Computed values

| Compound | Case | Theory | Remark | Shortest bond from adsorbate Mg to surface W [Å] |
|---|---|---|---|---|
| MgCp2 adsorbed on bare W(110) | 0.88 intact molecules per nm² | rev-vdW-DF2 | partly dissociated, with a bond stretched by over 18% | 2.69 |